Calculated properties

[Ga(C₆H₁₅NO₃)(H₂O)₅]³⁺ dissolved in water, octahedral, singlet, ligand bound by 1 alcohol O, protonated at alcohol O ×2 and amine N; ligand, in any protonation state: triethanolamine / ωB97M-V/SMD//B3LYP-D4 with no outer waters / highest occupied molecular orbital (HOMO) energy: -10.301 eV / lowest unoccupied MO energy (orbital may be spatially diffuse): 0.302 eV / solvation energy ΔE_solv in implicit solvent: -1638.8 kJ mol⁻¹ / electric dipole moment μ (centre-of-mass origin): 5.53 D
uncharged aqueous species [Ta(C₅H₈NO₄)(OH)₄(H₂O)], octahedral, singlet, ligand bound by 1 carboxyl O, protonated at amine N; ligand, in any protonation state: L-glutamate / ωB97M-V/SMD//B3LYP-D4 with no outer waters / highest occupied molecular orbital (HOMO) energy: -10.091 eV / lowest unoccupied MO energy (orbital may be spatially diffuse): 0.669 eV / solvation energy ΔE_solv in implicit solvent: -266.5 kJ mol⁻¹ / total dipole moment: 21.63 D
aqueous [Sn(C2H3O2)(OH)(H2O)], distorted trigonal pyramidal, singlet, ligand bound by 1 carboxyl O; ligand, in any protonation state: acetate / ωB97M-V/SMD//B3LYP-D4 with no outer waters / highest occupied molecular orbital (HOMO) energy: -9.591 eV / lowest unoccupied MO energy (orbital may be spatially diffuse): 0.754 eV / solvation energy ΔE_solv in implicit solvent: -72.8 kJ mol⁻¹ / total dipole moment: 5.24 D
aqueous [Y(NO3)(OH)(H2O)5]⁺, distorted dodecahedral, singlet, ligand bound by 2 O; ligand, in any protonation state: nitrate / ωB97M-V/SMD//B3LYP-D4 with no outer waters / highest occupied molecular orbital (HOMO) energy: -10.539 eV / lowest unoccupied MO energy (orbital may be spatially diffuse): 0.436 eV / solvation energy ΔE_solv in implicit solvent: -413.8 kJ mol⁻¹ / electric dipole moment μ (centre-of-mass origin): 8.96 D
aqueous [La(C6H4O2)(OH)(H2O)4], distorted pentagonal bipyramidal, singlet, ligand bound by 2 phenolic O; ligand, in any protonation state: catecholate / ωB97M-V/SMD//B3LYP-D4 with no outer waters / highest occupied molecular orbital (HOMO) energy: -7.114 eV / lowest unoccupied MO energy (orbital may be spatially diffuse): 0.458 eV / solvation energy ΔE_solv in implicit solvent: -264.0 kJ mol⁻¹ / total dipole moment: 16.63 D
[Hf(C₂H₃NO₂)(OH)₄]²⁻ dissolved in water, distorted octahedral, singlet, ligand bound by 1 O on N and 1 carbonyl O; ligand, in any protonation state: acetohydroxamate / ωB97M-V/SMD//B3LYP-D4 with no outer waters / highest occupied molecular orbital (HOMO) energy: -7.904 eV / lowest unoccupied MO energy (orbital may be spatially diffuse): 0.913 eV / solvation energy ΔE_solv in implicit solvent: -870.3 kJ mol⁻¹ / electric dipole moment μ (centre-of-mass origin): 6.49 D
[Ti(C₃H₂O₄)₂(OH)(H₂O)]− in water, octahedral, singlet, ligand bound by 4 carboxyl O; ligand, in any protonation state: malonate / ωB97M-V/SMD//B3LYP-D4 with no outer waters / highest occupied molecular orbital (HOMO) energy: -10.165 eV / lowest unoccupied MO energy (orbital may be spatially diffuse): -0.294 eV / solvation energy ΔE_solv in implicit solvent: -306.4 kJ mol⁻¹ / electric dipole moment μ (centre-of-mass origin): 12.96 D
[Hf(C₆H₄NO₂)(OH)₅]²⁻ dissolved in water, pentagonal bipyramidal, singlet, ligand bound by 1 carboxyl O and 1 ring N; ligand, in any protonation state: picolinate / ωB97M-V/SMD//B3LYP-D4 with no outer waters / highest occupied molecular orbital (HOMO) energy: -9.654 eV / lowest unoccupied MO energy (orbital may be spatially diffuse): 0.484 eV / solvation energy ΔE_solv in implicit solvent: -871.0 kJ mol⁻¹ / electric dipole moment μ (centre-of-mass origin): 16.57 D
[Y(C₆H₄O₇)(H₂O)₅]− in water, dodecahedral, singlet, ligand bound by 1 alcohol O and 2 carboxyl O; ligand, in any protonation state: citrate / ωB97M-V/SMD//B3LYP-D4 with no outer waters / highest occupied molecular orbital (HOMO) energy: -8.820 eV / lowest unoccupied MO energy (orbital may be spatially diffuse): 0.546 eV / solvation energy ΔE_solv in implicit solvent: -628.1 kJ mol⁻¹ / electric dipole moment μ (centre-of-mass origin): 36.93 D
[Mg(C₄H₅O₆)(H₂O)₅]+ in water, octahedral, singlet, ligand bound by 1 carboxyl O, protonated at alcohol O ×2 and carboxyl O; ligand, in any protonation state: L-tartrate / ωB97M-V/SMD//B3LYP-D4 with no outer waters / highest occupied molecular orbital (HOMO) energy: -10.356 eV / lowest unoccupied MO energy (orbital may be spatially diffuse): 0.447 eV / solvation energy ΔE_solv in implicit solvent: -377.5 kJ mol⁻¹ / electric dipole moment μ (centre-of-mass origin): 21.65 D
[Hg(C₂H₇NO)(OH)]+ in water, distorted T-shaped, singlet, ligand bound by 1 alcohol OH and 1 amine N, protonated at coordinated alcohol O; ligand, in any protonation state: ethanolamine / ωB97M-V/SMD//B3LYP-D4 with no outer waters / highest occupied molecular orbital (HOMO) energy: -10.786 eV / lowest unoccupied MO energy (orbital may be spatially diffuse): 0.273 eV / solvation energy ΔE_solv in implicit solvent: -321.0 kJ mol⁻¹ / electric dipole moment μ (centre-of-mass origin): 10.66 D
uncharged aqueous species [CrO₂(C₆H₇O₇)(OH)], tetrahedral, singlet, ligand bound by 1 alcohol O, protonated at carboxyl O ×3; ligand, in any protonation state: citrate / ωB97M-V/SMD//B3LYP-D4 with no outer waters / highest occupied molecular orbital (HOMO) energy: -10.552 eV / lowest unoccupied MO energy (orbital may be spatially diffuse): -1.639 eV / solvation energy ΔE_solv in implicit solvent: -122.2 kJ mol⁻¹ / total dipole moment: 6.53 D
[Pb(C₂H₅O₇P₂)(H₂O)₃]− in water, roughly square pyramidal, singlet, ligand bound by 2 phosphoryl O, protonated at alcohol O and phosphoryl O; ligand, in any protonation state: 1-hydroxyethane-1,1-diphosphonate / ωB97M-V/SMD//B3LYP-D4 with no outer waters / highest occupied molecular orbital (HOMO) energy: -9.496 eV / lowest unoccupied MO energy (orbital may be spatially diffuse): 0.738 eV / solvation energy ΔE_solv in implicit solvent: -432.7 kJ mol⁻¹ / electric dipole moment μ (centre-of-mass origin): 25.99 D